Simulation summary

compound; system; functional; remark; log10 of the uptake rate on Ru(0001) over that on SiOCH (150 °C); log10 of the uptake rate on Ru(0001) over that on SiOCH (250 °C); log10 of the uptake rate on Ru(0001) over that on SiOCH (350 °C)
bare Ru(0001) versus methylated amorphous SiO2 (SiOCH model) with 2.8 Si-CH3 per nm² and 1.4 OH per nm²; "initial uptake of RuO4 after the inhibitor acetylacetone (enol) (100 Pa; a layer with a one-molecule gap in each cell wherever it stays), gas-phase precursor at a pressure of 10 Pa"; transition-state theory on optB88-vdW//r2SCAN+rVV10 (no better than guessing on published processes); "r2SCAN+rVV10 missed its lab check on sticking probabilities; first steps on ideal surfaces, not a film's selectivity; one patch of a glass that a learned potential made; the slab may have a lower form; this approach missed its lab check on selectivity; uptake on Ru(0001) may be too high; uptake on SiOCH may be too low"; 12.0; 10.5; 9.5